Within PBE, Zr6FeZn2 (space group P-62m) is found to have a magnetic moment of 0.00 μB per atom.

K2BeZnP2 (space group P-6m2) was studied in r2SCAN+rVV10, where its magnetic moment equals 0.00 μB per atom.

Within r2SCAN+rVV10, Ba3Os2O7 (space group I4/mmm) (remark: the magnetic order is undecided) is found to have a magnetic moment of 0.33 μB per atom.

Y2Fe9Si8 (space group R-3m) was studied in r²SCAN, where its magnetic moment equals 0.00 μB per atom.

CsLu3O5 (space group Cmcm) was studied in r2SCANh, where its magnetic moment equals 0.00 μB per atom.

WReAl2 (space group Pmma) was studied in r²SCAN, where its magnetic moment equals 0.00 μB per atom.

Within HSE06, KMgBr3 (space group R3m) is found to have a magnetic moment of 0.00 μB per atom.

BeCN2 (space group R-3c) was studied in r²SCAN, where its magnetic moment equals 0.00 μB per atom.

Within r²SCAN, Rb2KAuO2 (space group Pnnm) is found to have a magnetic moment of 0.00 μB per atom.

Within PBE, MgNi7H4 (space group I4/mmm) is found to have a magnetic moment of 0.00 μB per atom.

Fe(CN)2 (space group P-31m) was studied in r2SCAN+rVV10, where its magnetic moment equals 0.00 μB per atom.

CuMnSe2 (space group I-42d) was studied in r2SCAN+rVV10, where its magnetic moment equals 1.00 μB per atom.

Within r²SCAN, YTh2HO5 (space group P3m1) is found to have a magnetic moment of 0.00 μB per atom.

SrCa4O5 (space group Immm) was studied in HSE06, where its magnetic moment equals 0.00 μB per atom.

Rb3FeO4 (space group Imm2) was studied in r2SCAN+U, where its magnetic moment equals 0.38 μB per atom.

CuBS2 (space group Pmc2_1) was studied in r2SCANh, where its magnetic moment equals 0.00 μB per atom.